DFT results

compound & system & method & remark & base-10 logarithm of the forward reaction rate constant in s⁻¹ at 200 °C & base-10 logarithm of the forward reaction rate constant in s⁻¹ at 300 °C & base-10 logarithm of the forward reaction rate constant in s⁻¹ at 400 °C & log10 of the backward rate constant in site⁻¹ s⁻¹ at 300 °C and unit coverages \\
\hline
the reaction Ru(acac)2(CO)* → Ru(acac)(CO)* + acac* on Ru(10-11) & acac: acetylacetonate & harmonic transition-state theory on optB88-vdW//rev-vdW-DF2 & the same calculation in rev-vdW-DF2 missed its lab check on barriers; the barrier may be too low, as DFT didn't follow the whole path & 8.1 & 9.1 & 9.7 & 4.1 \\
reaction Mo(cyclo[CCHCHCHCH])(Cp)* → Mo(Cp)* + cyclo[CCHCHCHCH]* on Mo(321) & - & harmonic transition-state theory on RPBE//rev-vdW-DF2 & - & 10.0 & 10.5 & 10.9 & 11.0 \\
Rh(C$_2$H$_5$)(PF$_3$)$_2$(ads) → Rh(C$_2$H$_4$)(PF$_3$)$_2$(ads) + H(ads) on the Rh(111) surface & - & harmonic transition-state theory on RPBE//rev-vdW-DF2 & - & 4.5 & 5.8 & 6.8 & 6.3 \\
the reaction AlF2* → AlF* + F* on Ir(111) & - & harmonic transition-state theory on rev-vdW-DF2 & this method missed its lab check on barriers & -0.8 & 1.5 & 3.1 & 10.9 \\